r2SCAN shifted to the HSE06 gap gives RbHg₂ScF₈ (No. 2) a refractive index at long wavelengths of 1.57, an electronic permittivity of 2.45, a refractive index at 589 nm of 1.58, a birefringence at long wavelengths of 0.092, a birefringence at 589 nm of 0.098 and a Abbe number of 49. DFT-r2SCAN predicts that SrHoSi₄N₇ (No. 186) has an electron density of states mass of 0.48 m_e, an effective density of conduction states at 300 K of 8.3e+18 per cm³, a distance to the next conduction band of 0.15 eV, a hole mass of 1.9 m_e, a hole density of states mass of 5.1 m_e and an effective density of valence states at 300 K of 2.9e+20 per cm³. DFT-r2SCAN gives Ag3Au8Zn2 (Cmmm) a plasma frequency of 6.30 eV, a rms Fermi velocity of 11.2 ×10⁵ m/s, a resistivity times mean free path of 14.6 ×10⁻¹⁶ Ω m², a lowest plasma frequency of 5.52 eV, a highest plasma frequency of 6.94 eV and a resistivity times mean free path along best axis of 12.7 ×10⁻¹⁶ Ω m². DFT-r2SCAN gives YMnNi₂ (No. 166) an electrons per atom (filled shells, Y 4d) of 2.2, a band centre from the Fermi level (filled shells, Y 4d) of -2.26 eV, an electrons per atom (filled shells, Mn 3d) of 5.6, a band centre from the Fermi level (filled shells, Mn 3d) of -2.96 eV, an electrons per atom (filled shells, Ni 3d) of 8.9 and a band centre from the Fermi level (filled shells, Ni 3d) of -1.89 eV.